{"compound": "ordered TiGe0.125Si0.875", "space_group": "P-1, triclinic", "method": "r2SCAN", "formation energy [eV per atom]": -0.77}
{"compound": "ordered Sr0.75Ca1.25MnFeO6", "space_group": "Cm, monoclinic", "method": "r2SCAN+U", "magnetisation [T]": 0.59, "spin polarisation at Fermi level [%]": 98}
{"compound": "NaAgGa2O4", "space_group": "I-4, tetragonal", "method": "r2SCAN", "nearest neighbours (Ga–O) [Å]": 1.84, "nearest neighbours (Na–O) [Å]": 2.33, "nearest neighbours (Ag–O) [Å]": 2.37}
{"compound": "SrIrO4", "space_group": "Cmc21, orthorhombic", "method": "r2SCAN", "elastic constant (C11) [GPa]": 338, "elastic constant (C12) [GPa]": 73.0, "elastic constant (C13) [GPa]": 99.1, "elastic constant (C22) [GPa]": 123, "elastic constant (C23) [GPa]": 61.5, "elastic constant (C33) [GPa]": 182}